GGA-PBEsol gives the (10$\bar{1}$0) surface of PtSeTe (space group #164) (10.2 Å thick film) a specific surface energy of 0.68 J m⁻².
GGA-PBE predicts that the (010) surface of HfWO$_4$ (space group #65) (13.9 Å thick film) (remark: doubtful: it includes the strain energy of another functional's geometry) has a specific surface energy of 0.83 J m⁻².
GGA-PBEsol gives the (11$\bar{2}$0) surface of ZnGeN$_2$ (space group #160) (6.4 Å thick film) (remark: doubtful: it includes the strain energy of another functional's geometry) a specific surface energy of 1.30 J m⁻².
GGA-PBE predicts that the (0001) surface of α-quartz SiO$_2$ (7.3 Å thick film) has a specific surface energy of 2.22 J m⁻². As measured, SiO2 (quartz, P3121) has a mean surface energy of 0.78 J/m² (powder).